[r2SCAN+rVV10] a free-standing (100) film of 6 cation layers cut from non-polar orthorhombic (Pbcn) ZrO2, indexed on a 5.0 × 5.6 × 5.2 Å cell, with 1 × (O replaced by 2 F) on each face per 29 Å² cell (remark: not checked against measurements; the Pbcn crystal isn't quite a minimum): specific surface energy (mean of both faces, relative to the crystal and free HF and H2O at 0 K) = 0.5 J m⁻², relative energy ΔE with the bulk m-phase (P21/c) and isolated HF and H2O at 0 K as reference states = 299.4 meV per cation, magnitude of the vacuum potential step across the slab = 0.02 eV
[r²SCAN] amorphous InGaZnO_x (In/Ga/Zn molar ratio 2/3/1), In atom (bonded to 5 O at 2.05 to 2.23 Å), quenched structure 3, no defects (remark: such values missed their lab check, which had only other elements; a learned potential made the glass): C_Q (e²qQ/h) of ¹¹⁵In = 175 MHz, quadrupolar asymmetry parameter ηQ = 0.62
[GGA-PBEsol] Σ5 (310)[001] symmetric tilt coincidence-site-lattice boundary in CsCl-type IrAl with Zn occupying the Ir site, Γ = 1/0.85 atoms/nm² (remark: not checked against measurements): Rice-Wang embrittlement energy per solute atom, signed negative for embrittlers and positive for cohesion enhancers, solute at its lowest-energy site on either fracture surface = -1.04 eV
[HSE06] an As vacancy near the interface of Al2O3 on In-terminated InAs(001), 8.2 Å into the InAs from interface 2, the lower cation-terminated (001) face of InAs against Al2O3, at a site bonded to 4 In (remark: one site in one model; one charge is only metastable; this method missed its lab check): ε_vert(+3→+2) − E_VBM(InAs) = 0.76 eV, E_rel (q: +3 → +2, after the vertical transition) = 0.47 eV, ε_vert(+2→+3) − E_VBM(InAs) = -0.39 eV, E_rel (q: +2 → +3, after the vertical transition) = 0.68 eV, mass-weighted distortion ΔQ (+3/+2) = 8.7 amu^½ Å
[r²SCAN] amorphous In-Ga-Zn oxide (In:Ga:Zn = 10:1:1), O atom (bonded to 3 In and 1 Ga at 1.94 to 2.29 Å), defect-free, quenched sample 5 (remark: such values missed their lab check; a learned potential made the glass): ¹⁷O NMR quadrupolar coupling parameter C_Q = 4.88 MHz, quadrupolar asymmetry parameter ηQ = 0.23
[r2SCAN+rVV10] non-crystalline sp² BN, reaction B-N + H2S → B-SH + H-N of one molecule with one B-N bond, attack at B 3-fold coordinated by N, leaving N 3-fold coordinated by B at 102° and 143° to the reacting bond, one 1.48 Å bond chosen for low TS and product energies (remark: the glass is a bond-switching model): zero-point energy correction to the pre-reaction complex energy (relative to the free gas and the empty glass) = 0.06 eV
[LDA] SnS-structured monolayer SnTe, at +4% strain along the armchair axis with the other axis held, in a form that is relaxed from a start with the two planes slid opposite ways, and the metals close together between the chalcogens, on the polar form's lattice (remark: not checked against measurements): energy difference ΔE relative to the polar phase = 195.36 meV per 4-atom cell
[HSE06] wurtzite AlN (P63mc), Zn on Al's site next to interstitial H, net spin 0 μB at charge 0 and 1 μB at charge -1, in a metastable form at charge 0 (remark: one charge is never the lowest (negative U)): total mass-weighted distortion ΔQ (0/-1) = 4.78 amu^½ Å, maximum atomic displacement between charge states 0 and -1 = 1.56 Å
[r2SCAN on r2SCAN+rVV10 geometries] amorphous InGaZnO4 surface at a coverage of 6.9 OH per nm², C atom (bonded to H, 2 C and Pt) of intact adsorbed Pt(MeCp)Me3, surface concentration Γ = 0.86 nm⁻² (remark: one small patch, and a learned potential made the glass; the surface is metastable, as it has a lower form; partly dissociated, with a bond stretched by over 18%; a bond of the surface opens): ground-state Bader charge of C = -0.14 e, Bader charge on C in the core-hole state, including the charge of the hole = -1.21 e, number of electrons gained by the adsorbate on core-hole formation from Bader analysis, which overestimates the charge transfer = 0.18
[r2SCAN on HSE06 geometries] β-Si3N4 (No. 176), C_Si–Hf_Si, charge -3, spin 1/2, about C1 symmetry, nucleus: Si with 4 N at 1.77 to 1.91 Å and 1 C at 1.93 Å, 1.93 Å from the atom with the most spin: atomic spin population (Voronoi partitioning) = 0.009 electrons
[r2SCAN+rVV10 with PBEsol's Born charges and ε∞] defective SrZrO3 in the perovskite structure with 1 Sr vacancy and 2 Zr-site Nb per 8 f.u., 0 K clamped monodomain response, lowest-energy atomic arrangement found, zero-stress geometry in P1, axes apc ≤ bpc ≤ cpc (remark: this method missed its lab check; the cell is polar, so this may be a frozen ferroelectric's response): isotropic average of the static dielectric tensor = 53.6, static κ along the a axis = 54.7, static permittivity εb = 54.7, static permittivity parallel to the c axis = 51.6
[r2SCAN+rVV10] fivefold-coordinated site on GaF3(01-12), top Ga atom (originally bonded to 5 F) carrying 3 OiPr (the surface has 3 F fewer), surface unit cell of 2.01 nm² (remark: a state is an ion pair, not a neutral adsorbed molecule; a state may be metastable): Bader charge of the Ga atom = 2.02 e, summed ligand Bader charge = -1.64 e, Δz(Ga), outward positive = 2.41 Å, number of remaining Ga–surface bonds = 0
[HSE06 on r2SCAN geometries] amorphous Ga-Zn oxide (Ga:Zn = 2:1), O atom (neighbours Ga at 1.87 Å (which has 4 O), Ga at 1.90 Å (4 O), Ga at 1.91 Å (4 O); 2.51 Å from the defect) at an O vacancy (charge 0; the missing O was bonded to 2 Ga and 1 Zn; nearest metals Ga at 1.6 Å, Zn at 1.8 Å, Ga at 2.3 Å, Ga at 2.5 Å and Zn at 3.4 Å) (remark: such values missed their lab check; a learned potential made the glass): ¹⁷O NMR quadrupolar coupling parameter C_Q = 5.60 MHz, quadrupolar asymmetry parameter ηQ = 0.21
[r2SCAN with HSE06 band edges] monoclinic ordered In0.125Al0.875N (No. 8), Re_Al, ordered-alloy cell, site 4b, N coordination number 4, mean interatomic distance to these N atoms 1.90 Å (remark: such peaks were too low in GaN): PL band maximum ħω_max for radiative capture of a VBM hole in charge state +1 = 1.65 eV
[RPBE at r2SCAN's lattice] 4H-SiC (P63mc), B on Si's site next to Mg on Si's site, 4H polytype, charge 0, C1 symmetry (remark: the ground state's spin is unsure): shortest B–C bond length at the defect = 1.666 Å
[r2SCAN+rVV10] tetragonal (P42/nmc) HfO2 with Sc on 6.25% of the cation sites and compensating vacancies on 1.56% of the O sites, clamped to the polar phase's (001) plane at -2% biaxial strain, in its own lowest orientation, one quasi-random Hf30Sc2O63 cell: average length of bonds to Sc = 2.157 Å